| compound | symmetry | case | theory | remark | result | experiment |
|---|---|---|---|---|---|---|
| antifluorite Mg2Pb | - | (001) in-plane biaxial strain of -1.5% | EAM (force field) | - | energy difference ΔE with respect to the unstrained lattice -0.579 meV/atom; mean in-plane stress (negative in compression) 0.226 GPa | - |
| w-BN | P63mc | +0.8% biaxial strain in the (11-20) plane | DFT-PBEsol | - | static k value 6.9 | unstrained BN (hexagonal, P63/mmc): static permittivity = 4 (ceramic, hot isostatically pressed, porosity up to 2%) |
| Si2CO6 | C222, #21 | - | DFT-PBEsol | doubtful | directional harmonic mean hole mass ⟨1/mh*⟩⁻¹ 2.422 m_e | - |
| TaNb5Mo6Al4 | C2 | - | DFT-PBE | doubtful | N(E) within ~0.4 eV of EF 0.857 states/eV per atom | - |